DFT results

HSE06 hybrid DFT gives tetragonal (P42/nmc) ZrO2 with N on 3.12% of the anion sites and F on 3.12% of the anion sites (Zr₃₂O₆₀N₂F₂ cell at its equilibrium lattice parameters) (remark: not checked against measurements) a calculated band gap (counting any defect levels) of 5.19 eV. DD-r²SCAN + one-dimensional multiphonon theory with HSE06 coupling gives Hg on Ga's site in InGaZnO4 in P2/m (with its cations ordered, net spin 0 μB at charge +1 and 1 μB at charge 0) (remark: a lower electronic state was found; such values missed their lab check badly, and real capture can be far faster) a direct multiphonon capture cross-section at 300 K (hole capture at charge 0) of 1.2e-16 cm². r²SCAN+rVV10 predicts that polar Pca2₁ ZrO₂ with cation-site fractions of 3.12% Ca and 3.12% Mo (stress-free cell, one SQS of composition Zr₃₀CaMoO₆₄, uniform +P to -P reversal, polar ↔ spacer layers) (remark: not checked against measurements) has a switching barrier of 30.0 meV per formula unit, an energy of the reversed state relative to the start, with the dopants left in place of 0.1 meV per formula unit and a spontaneous polarization (half the charge switched along c) of 52.5 μC/cm². rev-vdW-DF2 predicts that the band of the umbrella of CH3 bonded to Si (mixed with the Si-C stretch of CH3 bonded to Si; 8 modes per cell) on α-cristobalite SiO2(101) with 4.9 Si-CH3 per nm² (lateral cell size 1.6 nm²) (remark: not checked against measurements) has an infrared intensity (per cell, field normal to the surface) of 140 km/mol. r²SCAN+rVV10 predicts that AsH₃ on substrate-free graphene (molecular adsorption, coverage 0.77 nm⁻²) has a deformation energy of the surface of 0.00 eV, a deformation energy of the adsorbate of 0.00 eV, an interaction energy of the deformed adsorbate and surface of -0.20 eV, a nonlocal dispersion term of the adsorption energy of -0.12 eV, a zero-point energy change on adsorption of 0.03 eV and a highest harmonic wavenumber of the adsorbate of 2194 cm-1. r²SCAN on r²SCAN+rVV10 geometries gives one N2 molecule in amorphous Ta2O5 (at one cell's lowest site, centred 2.29 Å from the nearest atom of the undisturbed glass, closest contact N to O 2.47 Å) (remark: not checked against measurements; a learned potential made the glass) a solution energy (from the free gas, negative if bound) of 1.03 eV. HISS gives V_O + H near the HfO₂/Si(001) interface (0.3 Å into the amorphous HfO2 from interface 1, the upper (001) face of Si against HfO2) (remark: one site in one model; one charge is only metastable; the passivant doesn't stay bonded at the defect; the defect moves or rebonds away from this site; includes a wider rearrangement of the stack; the same calculation in HSE06 missed its lab check) a transition level above valence band of Si (+3/+2) of 1.61 eV. r2SCAN meta-GGA predicts that S substituting for Si at the coincidence interface of Si-terminated NiSi2(111) with Ti-terminated TiN(111) (substituting on the most open Si site, one solute atom per 0.88 nm², matched at 7:12 surface cells, rotated by 10.9°, TiN strained by -2.8% and -2.8%) (remark: not checked against measurements; an idealized interface, with no sites tried inside the TiN) has a segregation energy from a substitutional site in bulk NiSi2 (negative if bound) of -1.43 eV. r2SCAN meta-GGA predicts that an O atom (neighbours In at 2.10 Å (which has 6 O), In at 2.11 Å (5 O), Zn at 2.14 Å (4 O), In at 2.18 Å (4 O); 2.7 Å from the defect) at an O vacancy (charge 0; the missing O was bonded to 3 In and 1 Zn; nearest metals Zn at 1.9 Å, In at 2.0 Å, In at 2.1 Å, In at 2.3 Å and In at 3.7 Å) in amorphous In-Ga-Zn oxide (In:Ga:Zn = 4:1:1) (remark: such values missed their lab check; a learned potential made the glass; it may ionize in a larger cell) has a quadrupole coupling C_Q of ¹⁷O of 4.11 MHz and a field-gradient asymmetry η of 0.83. HSE06-D3//r²SCAN+rVV10 predicts that Hf(OMe)4 adsorbed on amorphous Al2O3 with 7.2 OH per nm² (molecular adsorption, coverage 0.90 nm⁻²) (remark: not checked against measurements; partly dissociated, with a bond stretched by over 18%; one small patch, and a learned potential made the glass; counts from the monomer, though the vapour can be largely dimers; the surface is metastable, as it has a lower form; a bond of the surface opens) has an adsorption energy (negative if bound) of -2.82 eV. optB88-vdW//r²SCAN+rVV10 predicts that the reaction [C5H7O2]* + Ru(EtCp)(dmpd) → dmpd* + [C5H7O2]Ru(EtCp) (Ru(EtCp)(dmpd) = (2,4-dimethylpentadienyl)(ethylcyclopentadienyl)ruthenium) at a full inhibitor layer of acetylacetone (enol) (bound by Hacac + NH2* → C5H7O2* + NH3; 3.4 per nm²) on amorphous Si3N4 with 4.3 NH2 and 4.3 NH per nm² (1.16 nm² cell) (remark: not checked against measurements; a structure isn't fully relaxed; from a constrained structure, not a true saddle; its edge-sharing tetrahedra may be unusually reactive; one patch of a glass that a learned potential made; the slab has a lower form) has a transition-state energy (relative to the separated reactants) of 7.17 eV and an activation barrier (from the adsorbed state) of 8.11 eV. r2SCAN meta-GGA predicts that a Ga atom (neighbours O at 1.76, 1.84 and 1.86 Å; H at 1.62 Å; nearest metal Ga at 2.95 Å; 1.62 Å from the defect) at an O vacancy holding one H (charge +1; as H on metal; the missing O was bonded to 3 Ga; nearest metals Ga at 1.7 Å, Ga at 1.8 Å, Ga at 2.2 Å, Ga at 3.5 Å and Ga at 3.5 Å) in a-GaZnO (Ga:Zn = 5:1) (remark: not checked against measurements; a learned potential made the glass; without the cell's charged background, about 0.2 eV higher per unit of positive charge; with the core hole its sign may differ) has an initial-state Ga 1s binding-energy shift (relative to its element's mean in the defect-free film) of 0.37 eV and an initial-state Ga 1s binding-energy shift (relative to the same atom without the defect) of 0.38 eV. harmonic transition-state theory on optB88-vdW//rev-vdW-DF2 predicts that the reaction Ir(MeCp)(chd)* → Ir(cyclo[CH2CHCHCHCHCH])(MeCp)* + H* on Ir(111) precovered with 1.2 (MeCp) per nm² (1.61 nm² cell, chd: 1,3-cyclohexadiene) (remark: the same calculation in rev-vdW-DF2 missed its lab check on clean surfaces' barriers; may be too fast, as any rise to the separated fragments isn't counted) has a log10 of the forward rate constant in s⁻¹ (200 °C) of 6.6, a log10 of the forward rate constant in s⁻¹ (300 °C) of 7.5 and a log10 of the forward rate constant in s⁻¹ (400 °C) of 8.2. r2SCAN meta-GGA gives wurtzite GaN alloyed with Sc at 25% of the cation sites (zero stress, one Ga₃₆Sc₁₂N₄₈ SQS supercell, best unconstrained minimum-energy path found for switching 48 f.u.) (remark: not checked against measurements) a switching barrier of 90.7 meV per formula unit. r2SCAN meta-GGA gives interstitial-type O defect near the boundary of non-crystalline Al₂O₃ on non-crystalline InGa₃Zn₂O₈ (0.9 Å into the amorphous InGa3Zn2O8 from interface 2, bonded to 1 Al + 1 Ga + 1 O at charge +2, bonded to 1 Ga + 1 In + 1 Zn at charge -2, Fermi level at the VBM of amorphous InGa3Zn2O8, against O2 molecules) (remark: one site in one model; not checked against measurements) a formation energy (charge +1) of 0.94 eV and a formation energy (charge 0) of 0.88 eV. PBEsol (partly with r²SCAN force constants) + T-matrix and Boltzmann transport gives a Ta interstitial defect in c-BAs (charge +1, defect conc. 1E20 cm-3, w/o free-carrier scattering) (remark: the same calculation in r2SCAN missed its lab check on dopants that give free carriers; from a small supercell, whose images affect the defect strongly) a lattice thermal conductivity at 300 K (free paths limited by boundaries to 20 nm) of 12.9 W/(m K), a lattice thermal conductivity at 300 K (free paths limited by boundaries to 100 nm) of 23.0 W/(m K) and a lattice thermal conductivity at 300 K (free paths limited by boundaries to 1000 nm) of 32.8 W/(m K).